With DD-PBE0 on HSE06 geometries, we obtain for the S_C–H_i center in cubic diamond (C) (charge 0, spin 1/2, about Cs symmetry, nucleus: C with 4 C at 1.52 to 1.60 Å, 2.77 Å from the atom with the most spin) an isotropic ¹³C hyperfine coupling a of 19.6 MHz, an axial ¹³C hyperfine coupling b (A∥ = a + 2b) of 1.26 MHz and a net spin on the atom (in its Voronoi cell) of 0.010 electrons.
With PBEsol on HSE06 geometries, we obtain for the Be_Si–Ti_Si center in 4H-SiC (4H polytype, charge -1, spin 1/2, on the hexagonal site of Si and the quasi-cubic site of Si, about C1 symmetry, nucleus: C with 4 Si at 1.88 to 1.90 Å, 2.96 Å from the atom with the most spin) an isotropic ¹³C hyperfine coupling a of 9.13 MHz, an axial ¹³C hyperfine coupling b (A∥ = a + 2b) of 4.73 MHz and a net spin on the atom (in its Voronoi cell) of 0.044 electrons.